Computed values

Formula, System, Method, "Closest palladium–selenium distance, charge state +1 [Å]", Displacement of Pd from the lattice site in charge state +1 [Å], "Closest palladium–selenium distance, charge state 0 [Å]", Displacement of Pd from the lattice site in charge state 0 [Å], "Closest palladium–selenium distance, charge state -1 [Å]", Displacement of Pd from the lattice site in charge state -1 [Å]
wurtzite cadmium selenide, palladium-for-cadmium substitution, DD-RSH-CAM, 2.49, 0.02, 2.53, 0.13, 2.53, 0.30